wurtzite Al0.75Sc0.25N with Y on 16.7% of the cation sites, stress-free, one quasi-random Al28Sc12Y8N48 cell
functional: HSE06
open-circuit longitudinal sound velocity along the c axis: 8.04 km s⁻¹

wurtzite AlN doped with 16.7% La on the cation sites, with the dopants aligned in continuous columns along the c axis, fully relaxed Al$_{40}$La$_{8}$N$_{48}$ supercell
functional: r2SCAN
open-circuit longitudinal sound velocity along the c axis: 9.39 km s⁻¹

wurtzite GaN with Sc on 25% of the cation sites, (0001) film at +1% biaxial strain, one quasi-random Ga36Sc12N48 cell
functional: r²SCAN+rVV10
remark: not checked against measurements
open-circuit longitudinal sound velocity along the c axis: 7.21 km s⁻¹

Mg and Sn co-doped wurtzite GaN (4.17% and 4.17% of cation sites, respectively), fully relaxed, single Ga$_{44}$Mg$_{2}$Sn$_{2}$N$_{48}$ SQS
functional: HSE06
remark: not checked against measurements
open-circuit longitudinal sound velocity along the c axis: 8.02 km s⁻¹

Ca-doped wurtzite ZnO with Ca on 33.3% of cation sites, fully relaxed, single Zn$_{32}$Ca$_{16}$O$_{48}$ SQS
functional: LDA
remark: not checked against measurements
open-circuit longitudinal sound velocity along the c axis: 5.89 km s⁻¹

wurtzite GaN with Li on 8.33% of the cation sites and Hf on 16.7% of the cation sites, stress-free, one quasi-random Ga36Hf8Li4N48 cell
functional: PBEsol
remark: not checked against measurements
open-circuit longitudinal sound velocity along the c axis: 6.25 km s⁻¹

anion-substituted WZ ZnO ([Se] = 4.17% of anions), fully relaxed Zn$_{48}$O$_{46}$Se$_{2}$ supercell
functional: r²SCAN+rVV10
remark: not checked against measurements
open-circuit longitudinal sound velocity along the c axis: 6.42 km s⁻¹

Zn and Mo co-doped wurtzite AlN (25% and 8.33% of cation sites, respectively), fully relaxed, single Al$_{32}$Zn$_{12}$Mo$_{4}$N$_{48}$ SQS
functional: HSE06
open-circuit longitudinal sound velocity along the c axis: 8.67 km s⁻¹

Sc-doped wurtzite GaN with Sc on 50% of cation sites, (0001) layer biaxially strained by +2%, one Ga$_{24}$Sc$_{24}$N$_{48}$ quasirandom cell, no configurational averaging
functional: LDA
remark: not checked against measurements
open-circuit longitudinal sound velocity along the c axis: 6.68 km s⁻¹

Mg and Ta co-doped wurtzite AlN (16.7% and 8.33% of cation sites, respectively), (0001) layer biaxially strained by -2%, one Al$_{36}$Mg$_{8}$Ta$_{4}$N$_{48}$ quasirandom cell, no configurational averaging
functional: r²SCAN+rVV10
remark: not checked against measurements
open-circuit longitudinal sound velocity along the c axis: 9.36 km s⁻¹

wurtzite Ga0.75Sc0.25N with Gd on 12.5% of the cation sites, stress-free, one quasi-random Ga30Sc12Gd6N48 cell
functional: r²SCAN+rVV10
remark: not checked against measurements
open-circuit longitudinal sound velocity along the c axis: 6.44 km s⁻¹

wurtzite GaN with Li on 8.33% of the cation sites and P on 8.33% of the cation sites, stress-free, one quasi-random Ga40Li4P4N48 cell
functional: PBEsol
remark: not checked against measurements
open-circuit longitudinal sound velocity along the c axis: 7.37 km s⁻¹